DFT results

[HSE06] 4H-silicon carbide, Bi-on-C substitution (Bi_{C}), on the 2b site with 4 Si neighbours at a mean 1.88 Å (remark: this method missed its lab check): lowest stable charge = 0.00 e
[r2SCAN with HSE06 band edges] zinc-blende ZnSe in F-43m, Si in an interstitial position (Si_{i}) (remark: a lower state may be missing; a charge may not be stable): lowest stable charge = -1 e
[DD-RSH-CAM] molybdenite (molybdenum disulphide) in P6_3/mmc, Au-on-Mo substitution (Au_{Mo}) (remark: a charge may not be stable; a lower state may be missing): lowest stable charge = -2 e
[r2SCAN+rVV10 with HSE06 band edges] rhombohedral antimony(III) telluride, B in an interstitial position (B_{i}) (remark: a lower state may be missing; a charge may not be stable; a further charge may be stable; this method missed its lab check): lowest stable charge = -1 e
[DD-RSH-CAM] silicon carbodiimide nitride in Aea2, In-on-Si substitution (In_{Si}) (remark: a lower state may be missing; the carriers may be the host's own; a charge may not be stable; a further charge may be stable; this method missed its lab check): lowest stable charge = -3 e
[r2SCAN with HSE06 band edges] wurtzite GaN in P63mc, Pd on Ga's site (remark: a charge may not be stable): lowest stable charge = -2 e
[HSE06] γ-InSe in R3m, Sn on Se's site, on the 3a site with 3 In neighbours at a mean 2.65 Å (remark: a further charge may be stable; a charge may not be stable): lowest stable charge = -2 e
[DD-RSH-CAM] cubic boron arsenide, Ta in an interstitial position (Ta_{i}) (remark: a lower state may be missing; this method missed its lab check): lowest stable charge = -1 e
[DD-RSH-CAM] m-zirconium dioxide, Ir-on-Zr substitution (Ir_{Zr}) (remark: a further charge may be stable): lowest stable charge = -3 e
[r2SCAN with HSE06 band edges] α-Si3N4 in P31c, Zr on Si's site, on the 6c site with 4 N neighbours at a mean 1.74 Å (remark: a charge may not be stable; a further charge may be stable; the carriers may be the host's own): lowest stable charge = -4 e
[DD-RSH-CAM] HZO in P-1, W-on-Hf substitution (W_{Hf}), an ordered alloy (remark: a charge may not be stable; the carriers may be the host's own): lowest stable charge = -2 e
[DD-RSH-CAM] rhombohedral aluminium fluoride, W-on-Al substitution (W_{Al}) (remark: a charge may not be stable): lowest stable charge = -5 e
[HSE06] CuAu-ordered GaAlAs2 in P-4m2, Ta-on-Al substitution (Ta_{Al}), an ordered alloy: lowest stable charge = 0.00 e
[r2SCAN with HSE06 band edges] B-tantala, Ar in an interstitial position (Ar_{i}) (remark: a lower state may be missing; the carriers may be the host's own; a further charge may be stable): lowest stable charge = 0.00 e
[r2SCAN+rVV10 with HSE06 band edges] Ge4Se3S in P-1, C in an interstitial position (C_{i}), an ordered alloy (remark: a lower state may be missing): lowest stable charge = -2 e
[r2SCAN+rVV10 with HSE06 band edges] zinc-blende indium(III) antimonide, Mo in an interstitial position (Mo_{i}) (remark: a lower state may be missing; a further charge may be stable; this method missed its lab check): lowest stable charge = 0.00 e
[DD-RSH-CAM] tetragonal BTO in P4mm, Si-on-Ti substitution (Si_{Ti}) (remark: the perfect host is probably unstable at 0 K): lowest stable charge = 0.00 e
[DD-RSH-CAM] zinc telluride in F-43m, Mo in an interstitial position (Mo_{i}) (remark: a lower state may be missing; this method missed its lab check): lowest stable charge = 0.00 e
[r2SCAN with HSE06 band edges] ferroelectric LiTaO3 in R3c, Hf on Ta's site (remark: this method missed its lab check): lowest stable charge = -1 e
[r2SCAN+rVV10 with HSE06 band edges] arsenic selenide in C2/m, Ni in an interstitial position (Ni_{i}) (remark: a lower state may be missing; a further charge may be stable; this method missed its lab check): lowest stable charge = 0.00 e
[HSE06] cuprite (copper(I) oxide), Al-on-Cu substitution (Al_{Cu}) (remark: a further charge may be stable): lowest stable charge = 0.00 e
[r2SCAN with HSE06 band edges] tungsten(VI) oxide in P2_1/c, F in an interstitial position (F_{i}) (remark: a lower state may be missing): lowest stable charge = -1 e
[DD-RSH-CAM] c-boron phosphide, Y-on-B substitution (Y_{B}): lowest stable charge = 0.00 e
[DD-RSH-CAM] rutile stannic oxide, La-on-Sn substitution (La_{Sn}) (remark: a lower state may be missing; a further charge may be stable; this method missed its lab check): lowest stable charge = -1 e